First-principles data

At the GFN1-xTB (tight binding) level, 4H-Ge (ε_biax = -1.5% in the (0001) plane) shows a strain energy of 5.004 meV/atom and an average in-plane stress (σxx + σyy)/2 (tensile > 0) of -2.221 GPa.
According to vdW-DF-cx, rock-salt SnTe (+2.4% axial strain along [110] at fixed cross-section) has a strain energy of 4.071 meV/atom and a uniaxial stress σ (positive in tension) of 1.736 GPa.
At the LDA level, BiSeBr (space group Pnma) (+1.6% uniaxial strain along [100], other dimensions held) shows a strain energy of 0.817 meV/atom and a uniaxial stress σ (positive in tension) of 0.559 GPa.
At the PBEsol level, ordered HgS₀.₂₅Se₀.₇₅ (space group P3m1, trigonal) (ε_biax = -2.4% in the (0001) plane) shows a strain energy of 8.678 meV/atom and an average in-plane stress (σxx + σyy)/2 (tensile > 0) of -2.027 GPa.
At the PBE+D3(BJ) level, HfSSe (space group P3m1, trigonal) (ε_biax = -0.5% in the (0001) plane) shows a strain energy of 0.614 meV/atom and an average in-plane stress (σxx + σyy)/2 (tensile > 0) of -0.792 GPa.
At the PET-OMAD-S (machine-learned potential) level, WN (space group P6₃mc, hexagonal) (sheared by +3% between the [0001] and [11̄00] axes) shows a strain energy of 2.902 meV/atom and a shear stress component of 3.073 GPa.
At the PET-OMat-S (machine-learned potential) level, Cd4HgTe5 (space group R3m) (+1.6% biaxial strain in the (0001) plane, other dimensions held) shows a strain energy of 4.607 meV/atom and an average in-plane stress (σxx + σyy)/2 (tensile > 0) of 1.224 GPa.
According to PBEsol, Mg₂ZnO₃ (space group P6̄m2, hexagonal) (uniaxial strain ε = +2.4% along [11̄00]) has a strain energy of 1.832 meV/atom and a uniaxial stress σ (positive in tension) of 2.100 GPa.